{"formula": "ZrMoN2", "sg": "P-3m1", "case": "-1% uniaxial strain along [1-100]", "xc": "PBE", "lattice constant a [Å]": 2.952, "lattice constant c [Å]": 5.858, "density [g/cm³]": 8.031, "mean distance to the nearest neighbour [Å]": 2.225, "shortest distance from Zr to its first shell of neighbours [Å]": 2.300, "longest distance from Zr to its first shell of neighbours [Å]": 2.304}
{"formula": "Ge2SbGaTe5", "sg": "P3m1", "xc": "rev-vdW-DF2", "lattice constant a [Å]": 4.195, "lattice constant c [Å]": 16.77, "density [g/cm³]": 6.334, "mean distance to the nearest neighbour [Å]": 2.928, "shortest distance from Sb to its first shell of neighbours [Å]": 3.002, "longest distance from Sb to its first shell of neighbours [Å]": 3.186}